{"formula": "YAg", "sg": "P6₃/mmc", "xc": "DFT-LDA", "remark": "doubtful", "average Fermi velocity [10⁵ m/s]": 3.805}
{"formula": "ScNb₂Mg", "sg": "P4/mmm", "xc": "HSE06 hybrid DFT", "average Fermi velocity [10⁵ m/s]": 3.482, "shear modulus (VRH average) [GPa]": 48.44, "VRH Young's modulus [GPa]": 126.0, "stiffness matrix element C11 [GPa]": 134.6, "stiffness matrix element C12 [GPa]": 106.5, "stiffness matrix element C13 [GPa]": 78.86}